| formula | theory | remark | ΔE$_{seg}$ (reference: most stable solute site in bulk W, negative = segregation favored) [eV] |
|---|---|---|---|
| F diffusion along the Σ9 (114)[1$\bar{1}$0] symmetric tilt grain boundary in bcc W | RPBE | the same calculation in r2SCAN missed its lab check | -3.12 |